First-principles data

DFT-PBEsol run on ordered Sb2Se1.5Te1.5 (010) surface (Immm), t_film = 9.1 Å finished: average nearest-neighbour interatomic distance = 2.856 angstrom, separation of the film's two opposite outermost atomic planes = 6.077 angstrom, shortest interatomic contact = 2.742 angstrom
PET-OMat-S (machine-learned potential) run on Cu3SbSe4 (I-42m), substitutional lithium impurity at the copper site (Li_{Cu}) (site 1 of 2), 1 in every 12 substituted finished: energy of substitution = -1.50 eV
DFT (LDA) run on Zr3O, (10-10)-oriented film, thickness ≈ 8 Å finished: vacuum work function = 2.79 eV
OFR2 run on YbPdPb (P-62m), Zr substituting for Yb, 1 in 9 (remark: doubtful: it includes the strain energy of another functional's geometry) finished: energy of substitution = 0.88 eV
MS0 run on HfMo2O8 (P-3m1) (remark: doubtful: it includes the strain energy of another functional's geometry) finished: formation energy per atom = -2.51 eV/atom
DFT (r2SCAN) run on AlIn4P4Sb (100) surface (I-4m2), t_film = 6.3 Å finished: vacuum work function = 4.74 eV
PBEsol+D3(BJ) run on Bi2SnBa, (001)-oriented film, with a thickness of about 9 Å, orientation given in the ordered crystal's own axes finished: vacuum work function = 3.88 eV
hybrid DFT (HSE06) run on Ag4Cu (Cmcm), (001) surface, 6.0 Å film (remark: doubtful: the k-mesh, or the interpolation on it, may be too coarse) finished: density of states within about 0.2 eV of the Fermi energy = 0.309 states/eV per atom
PET-OMat-S (machine-learned potential) run on CuPtScMg (F-43m), substitutional nickel impurity at the platinum site (Ni_{Pt}), 1 in every 8 substituted finished: energy of substitution = 1.65 eV
MS-B86bl run on Ga3PtHf4 (Pmm2), neutral gallium on the platinum site (Ga_{Pt}), relative to the pure elements, supercell of 32 atoms (remark: doubtful: it includes the strain energy of another functional's geometry) finished: formation enthalpy = 1.18 eV
r2SCAN+rVV10 run on double perovskite OsFeCa2O6 (010) surface, t_film = 11.0 Å (remark: doubtful: the run may have ended in a false, metastable or unconverged electronic or spin state) finished: electron affinity (EA) = 4.72 eV
hybrid DFT (HSE06) run on Cu5Sc (P6/mmm), substitutional silver impurity at the copper site (Ag_{Cu}) (6-fold site), 1 in every 30 substituted finished: energy of substitution = 0.38 eV
rev-vdW-DF2 run on V (Im-3m), (11-20) surface, 10.7 Å film finished: vacuum work function = 4.94 eV [experimental value: V (Im-3m): work function 4.3 eV (bulk)]
r2SCAN+D3(BJ) run on Sc4CP2 (Pbam) finished: cell volume per atom = 17.6 Å3/atom
r2SCAN+D4 run on Ba4SrAu2O8 (I4/mmm), La substituting for Ba, 1 in 12 (remark: doubtful: the moment doesn't fit the electron count, so bands are partly filled on this k-mesh) finished: net magnetic moment of the simulation cell (spin only) = 0.556 μ_B, max. atomic spin moment m_s = 0.123 μ_B
PBEsol+DMFT run on Al3Cu2CoZrSc2 (Amm2) finished: largest local d moment surviving at long times in the paramagnet = 0.173 μ_B, max. instantaneous d moment = 1.399 μ_B, m*/m_band = 1.070
DFT-PBEsol run on AlCs2H3F2 (Amm2) finished: electron band mass = 0.73 m_0
hybrid DFT (HSE06) run on Al5InN3As3 (Cm), neutral arsenic vacancy (V_{As}) (site 1 of 3), relative to the pure elements, supercell of 36 atoms (remark: doubtful: it includes the strain energy of another functional's geometry) finished: formation enthalpy = 2.21 eV
DFT (r2SCAN) run on AcCsSSe (R3m) finished: formation energy per atom = -2.12 eV/atom
SevenNet-l3i5 (machine-learned potential) run on CdTlAsBr6 (P312) finished: G_VRH = 5.18 GPa, VRH Young's modulus = 13.64 GPa, elastic constant C11 = 26.77 GPa, elastic constant C12 = 13.60 GPa, elastic constant C13 = 8.08 GPa, elastic constant C33 = 11.71 GPa
r2SCAN+D3(BJ)-ATM run on HfY2MgO6 (P2_1/c), substitutional fluorine impurity at the oxygen site (F_{O}) (site 3 of 3), 1 in every 24 substituted finished: net magnetic moment of the simulation cell (spin only) = 1 μ_B, max. atomic spin moment m_s = 0.208 μ_B
hybrid DFT (HSE06) run on SrPbSe2 (P4/mmm), (110) surface, 15.4 Å film finished: electron affinity (EA) = 3.09 eV
DFT-PBEsol run on trirutile V2WO6 (001) surface, t_film = 4.3 Å finished: theoretical VBM–CBM gap = 0.00 eV
hybrid DFT (HSE06) run on LaZn2Al2 (I4/mmm), neutral La interstitial, 25-atom cell finished: density of states within about 0.4 eV of the Fermi energy = 0.295 states/eV per atom